{"formula": "gaseous AlCl3(NH3)", "case": "name: amminetrichloroaluminium", "xc": "ωB97M-V//ωB97X-D3(BJ)", "H 1s share of the extra electron's orbital in the relaxed anion [%]": 15, "Al 3p share of the extra electron's orbital in the relaxed anion [%]": 12, "N 2s share of the extra electron's orbital in the relaxed anion [%]": 11, "share of the extra electron's orbital in the relaxed anion that lies outside the free atoms' occupied shells [%]": 56, "root-mean-square radius of the extra electron's orbital in the relaxed anion [Å]": 3.1}